Simulation summary

Ag2GaAlO4 (silver gallium aluminum oxide) (space group I-4, #82) was studied in vdW-DF, where its electron effective mass equals 0.25 m_e.
Within mBEEF, BSeF (space group Amm2, #38) is found to have an electron effective mass of 0.70 m_e.
Cu2ZnCl4 (space group P-42m) was studied in GFN1-xTB (tight binding), where its electron effective mass equals 0.63 m_e.
Within vdW-DF-cx, LaBrI2 (space group P2_1/m, #11) is found to have an electron effective mass of 1.67 m_e.